Calculated properties

Within HSE06 hybrid DFT, Al on Hf's site next to N on O's site in HfO2 (Pca21) (charge -1, spin 1/2, on the O site with 3 Hf at a mean 2.10 Å, about C1 symmetry, nucleus: O with 3 Hf at 2.02 to 2.10 Å, 2.9 Å from the atom with the most spin) (remark: the electron may be partly the host's own; the sign means little, as η is near 1) is found to have a C_Q(¹⁷O) of -0.96 MHz and an EFG asymmetry parameter η of 0.91.

A Ge–Ca defect pair (Ge_{Al}–Ca_{Al}) in sapphire (Al₂O₃) (charge +2, spin 1, about C1 symmetry, nucleus: O with 3 Al at 1.86 to 1.94 Å, 1 O at 2.13 Å and 1 Ca at 2.15 Å, 5.82 Å from the atom with the most spin) was studied in r²SCAN on HSE06 geometries, where its C_Q(¹⁷O) equals -6.12 MHz and its local spin population from Voronoi analysis equals 0.410 electrons.